{"compound": "clean Cu(111) surface", "system": "reaction Hf(NEtMe)4 → C12H31HfN4* + H* (by C-H scission; Hf(NEtMe)4 = tetrakis(ethylmethylamido)hafnium) at a full inhibitor layer of pyridine (bound by pyridine → C5H4N* + ½ H2; 4.7 per nm²), less one molecule per cell,, 1.48 nm² surface unit cell, gas-phase pressure of 10 Pa", "method": "transition-state theory on optB88-vdW//r2SCAN+rVV10", "remark": "not checked against measurements; assumes that the H is carried off; with estimated vibrations", "log10 of the net rate per site in s⁻¹ at 150 °C, ignoring competing reactions": -11.6, "log10 of the net rate per site in s⁻¹ at 250 °C, ignoring competing reactions": -10.2, "log10 of the net rate per site in s⁻¹ at 350 °C, ignoring competing reactions": -9.2}
{"compound": "amorphous SiO2 with 4.1 OH/nm²", "system": "reaction [C2H3O2]* + HfI4 → I* + [C2H3O2]HfI3 at a full inhibitor layer of acetic acid (bound by AcOH + OH* → C2H3O2* + H2O; 3.4 per nm²), 1.45 nm² surface unit cell, gas-phase pressure of 10 Pa", "method": "transition-state theory on rev-vdW-DF2//r2SCAN+rVV10", "remark": "not checked against measurements; one patch of a glass that a learned potential made; the slab has a lower form; with estimated vibrations", "log10 of the net rate per site in s⁻¹ at 150 °C, ignoring competing reactions": -9.1, "log10 of the net rate per site in s⁻¹ at 250 °C, ignoring competing reactions": -7.2, "log10 of the net rate per site in s⁻¹ at 350 °C, ignoring competing reactions": -6.2}
{"compound": "amorphous Ta2O5 with 4.7 OH per nm²", "system": "reaction [C4H9S]* + HfCl4 → Cl* + [C4H9S]HfCl3 at a full inhibitor layer of butanethiol (bound by BuSH + OH* → C4H9S* + H2O; 3.1 per nm²), 1.27 nm² cell, gas at 10 Pa", "method": "transition-state theory on r2SCAN+rVV10", "remark": "not checked against measurements; a lower path may exist; from a constrained structure, not a true saddle; in the adsorbed product the ligand only bridges to the surface; one patch of a glass that a learned potential made; the product can fall back, so it assumes a further step that takes 1 s; the products lie above the transition state; the slab has a lower form; the top may be a constrained point on the way into the layer; with estimated vibrations", "log10 of the net rate per site in s⁻¹ at 150 °C, ignoring competing reactions": -7.2, "log10 of the net rate per site in s⁻¹ at 250 °C, ignoring competing reactions": -2.4, "log10 of the net rate per site in s⁻¹ at 350 °C, ignoring competing reactions": 0.2}
{"compound": "silicon (100) surface, 2×1 dimer reconstruction, with one hydrogen atom on each dimer atom", "system": "reaction Si-H* + Ge2H6 → Si-GeH3* + GeH4, 1.18 nm² surface unit cell, gas-phase pressure of 10 Pa", "method": "transition-state theory on ωB97M-V//r2SCAN+rVV10", "remark": "r2SCAN+rVV10 missed its lab check on sticking probabilities; an upper limit; with estimated vibrations", "log10 of the net rate per site in s⁻¹ at 150 °C, ignoring competing reactions": -26.5, "log10 of the net rate per site in s⁻¹ at 250 °C, ignoring competing reactions": -21.3, "log10 of the net rate per site in s⁻¹ at 350 °C, ignoring competing reactions": -17.7, "log10 of the net rate per site in s⁻¹ at 450 °C, ignoring competing reactions": -15.1}